Simulation summary

| Formula | Symmetry | Case | Functional | Result |
|---|---|---|---|---|
| Zn₂Mg | No. 15 | +1.5% biaxial strain in the (001) plane | DFT (LDA) | density of states N(E) averaged over approximately E_F ± 0.2 eV 0.271 states/eV per atom |
| InAuNiPd | No. 47 | - | DFT (LDA) | density of states N(E) averaged over approximately E_F ± 0.2 eV 0.264 states/eV per atom |
| PtPdCuGa | P4mm | - | HSEsol | density of states N(E) averaged over approximately E_F ± 0.2 eV 0.208 states/eV per atom; average v_F 10.72 10⁵ m/s |
| Zr₂NbC₂ | No. 71 | - | DFT-HSE06 | density of states N(E) averaged over approximately E_F ± 0.2 eV 0.383 states/eV per atom; Voigt–Reuss–Hill shear modulus 107.4 GPa; Hill-averaged Young's modulus 271.1 GPa; ν (Hill average) 0.262; isotropic aggregate V_P 6.978 km/s; polycrystalline transverse sound velocity 3.964 km/s |
| TaHf₂Ge₂ | No. 127 | - | TPSS | density of states N(E) averaged over approximately E_F ± 0.2 eV 0.384 states/eV per atom |
| TiSTe | No. 10 | - | r²SCAN+rVV10 | density of states N(E) averaged over approximately E_F ± 0.2 eV 0.277 states/eV per atom; Voigt–Reuss–Hill shear modulus 20.88 GPa; Hill-averaged Young's modulus 51.98 GPa; ν (Hill average) 0.245 |
| Ga₂Ti₅ZrO₂ | No. 38 | - | SCAN+rVV10 | density of states N(E) averaged over approximately E_F ± 0.2 eV 0.611 states/eV per atom |
| LuNi2 Laves phase | Fd-3m | - | LDA (VWN) | density of states N(E) averaged over approximately E_F ± 0.2 eV 0.605 states/eV per atom |
| Al₂Pt₄MnCr | No. 123 | on the lattice of CrMnRh4Al2 | DFT-HSE06 | density of states N(E) averaged over approximately E_F ± 0.2 eV 0.436 states/eV per atom; spin polarisation of the electronic states near the Fermi level -21.04 %; largest atomic spin magnetic moment 4.211 Bohr magnetons |
| AlAu₄Ca₅ | No. 123 | - | DFT-PBEsol | density of states N(E) averaged over approximately E_F ± 0.2 eV 0.660 states/eV per atom |
| In5As4Sb | R-3m | - | DFT (LDA) | density of states N(E) averaged over approximately E_F ± 0.2 eV 0.564 states/eV per atom |
| InMg₂N | No. 166 | - | DFT-PBEsol | density of states N(E) averaged over approximately E_F ± 0.2 eV 0.237 states/eV per atom; average v_F 6.635 10⁵ m/s |
| Ni2Co3Ru5 | Amm2 | Amm2 order with 30% unlike pairs | OFR2 | density of states N(E) averaged over approximately E_F ± 0.2 eV 1.174 states/eV per atom; spin polarisation of the electronic states near the Fermi level -25.65 %; largest atomic spin magnetic moment 1.710 Bohr magnetons |
| CuAuSb | No. 216 | - | optB88-vdW | density of states N(E) averaged over approximately E_F ± 0.2 eV 0.358 states/eV per atom; average v_F 8.997 10⁵ m/s; Voigt–Reuss–Hill shear modulus 4.35 GPa; Hill-averaged Young's modulus 12.83 GPa; C11 83.66 GPa; C12 80.32 GPa |
| AuCuCoSn | Ama2 | - | DFT-r2SCAN | density of states N(E) averaged over approximately E_F ± 0.2 eV 0.467 states/eV per atom; spin polarisation of the electronic states near the Fermi level -33.80 %; largest atomic spin magnetic moment 1.666 Bohr magnetons |
| RhIrCr₆ | No. 200 | -2% biaxial strain in the (001) plane | DFT-r2SCAN | density of states N(E) averaged over approximately E_F ± 0.2 eV 1.405 states/eV per atom; average in-plane stress (tensile positive) -11.19 GPa |